DFT results

Formula; System; Method; H–I separation for the bond created by the reaction [angstrom]; Mayer bond order of the H–I bond formed in the reaction
transition state for protolytic elimination of HI from TaI5 + (CH3)2NNH2 to form Ta(CH3N(CH3)NH)I4 in the gas phase; spin multiplicity 1, reaction step 2/2; ωB97X-D3(BJ); 1.76; 0.80